Computed values

Q: What does PET-OMAD-S (machine-learned potential) give for HgZnTe2 in R3m (+3% biaxial strain in the (0001) plane, other dimensions held)?
A: The lowest optical phonon at the zone centre (negative if imaginary) is 29.26 cm⁻¹.

Task: estimate the rev-vdW-DF2 result for Cd2SeTe in P4/nmm (started as P4/nmm).
Answer: volume 25.7 Å³ per atom